Relaxed structures from a DFT study of the reaction O-H* + WF6 → O-WF5* + HF (first ligand exchange) on hydroxylated monoclinic ZrO2(001), with 7.5 bridging OH per nm²

They can include metastable forms, forms that only their symmetry keeps from distorting, and reference structures, such as a clean host or a free molecule. Many lattices were held, and may come from another functional. Learned potentials proposed many of the starting structures, and made any amorphous part.

A slab (5 F, 15 H, 72 O, 1 W and 32 Zr atoms), relaxed in r2SCAN+rVV10 with the first 36 atoms held:
125
Lattice="10.2553 0 0 0 10.4642 0 0 0 27.5" pbc="T T F"
H 3.344 1.965 6.001
H 8.471 1.965 6.001
H 3.344 7.197 6
H 8.47 7.197 6.002
O 3.894 1.322 6.456
O 9.021 1.323 6.457
O 3.893 6.554 6.456
O 9.021 6.554 6.457
H 0.603 0.282 6.557
H 5.73 0.278 6.562
H 0.602 5.511 6.561
H 5.73 5.51 6.561
O 4.349 3.903 6.783
O 9.478 3.904 6.783
O 4.349 9.136 6.783
O 9.477 9.136 6.783
O 1.222 0.825 7.076
O 6.349 0.824 7.077
O 1.222 6.057 7.077
O 6.349 6.056 7.077
Zr 3.026 5.014 7.702
Zr 8.153 5.014 7.702
Zr 3.026 10.246 7.702
Zr 8.154 10.246 7.702
Zr 5.121 2.435 7.93
Zr 10.249 2.435 7.93
Zr 5.122 7.667 7.93
Zr 10.249 7.667 7.93
O 1.74 3.493 8.247
O 6.868 3.492 8.246
O 1.74 8.725 8.247
O 6.868 8.724 8.246
O 3.649 1.244 9.036
O 8.777 1.244 9.037
O 3.649 6.476 9.036
O 8.777 6.476 9.037
O 4.072 3.922 9.337
O 9.198 3.925 9.34
O 4.073 9.16 9.334
O 9.196 9.155 9.344
O 0.863 1.637 9.839
O 5.987 1.646 9.848
O 0.863 6.87 9.838
O 5.989 6.876 9.844
Zr 2.501 2.797 10.24
Zr 7.627 2.804 10.243
Zr 2.499 8.033 10.23
Zr 7.625 8.036 10.246
Zr 4.763 0.224 10.675
Zr 9.888 0.226 10.678
Zr 4.772 5.447 10.674
Zr 9.889 5.46 10.676
O 1.315 4.284 10.991
O 6.453 4.284 10.999
O 1.308 9.508 10.994
O 6.45 9.527 10.995
O 3.2 1.342 11.626
O 8.313 1.34 11.637
O 3.191 6.568 11.624
O 8.316 6.577 11.638
O 3.668 3.884 11.923
O 8.794 3.885 11.931
O 3.656 9.109 11.903
O 8.787 9.123 11.949
O 0.414 0.94 12.549
O 5.534 0.92 12.581
O 5.534 6.144 12.558
O 0.403 6.168 12.559
Zr 2.083 4.982 12.878
Zr 7.246 5.008 12.897
Zr 2.095 10.225 12.869
Zr 7.226 10.23 12.89
Zr 4.373 2.442 13.316
Zr 9.475 2.42 13.31
Zr 4.311 7.625 13.27
Zr 9.477 7.655 13.334
O 6.008 8.744 13.643
O 0.886 3.536 13.678
O 6.057 3.55 13.699
O 0.859 8.831 13.708
O 2.793 1.294 14.213
O 7.913 1.294 14.238
O 2.744 6.52 14.218
O 7.906 6.518 14.26
O 3.221 3.975 14.498
O 8.402 3.975 14.541
O 3.225 9.206 14.483
O 8.312 9.211 14.573
O 5.051 6.963 15.244
O 10.221 1.714 15.309
O 5.073 1.836 15.335
O 10.237 7.002 15.27
Zr 1.75 2.751 15.601
Zr 6.875 2.786 15.626
Zr 1.749 8.024 15.631
Zr 6.689 8.06 15.569
Zr 3.827 0.236 15.835
Zr 8.978 0.209 15.876
Zr 3.781 5.433 15.876
Zr 9.051 5.451 15.883
O 5.75 9.845 16.217
O 0.602 4.423 16.326
O 5.62 4.423 16.434
O 0.534 9.645 16.469
H 6.376 0.049 16.617
O 7.519 6.52 16.748
O 7.559 1.215 16.785
O 2.49 1.313 16.787
O 2.497 6.578 16.793
H 6.237 5.047 16.86
O 8.128 3.873 17.032
H 1.11 4.889 17.014
O 3.063 9.131 17.049
H 1.145 10.184 17.007
O 2.953 3.875 17.088
O 8.192 8.914 17.201
H 3.484 3.262 17.603
H 3.565 8.531 17.612
F 5.991 7.803 17.819
F 9.538 6.36 17.866
H 7.995 3.891 17.986
W 7.944 7.571 18.4
F 7.406 5.983 19.267
F 9.408 8.073 19.416
F 7.098 8.496 19.763
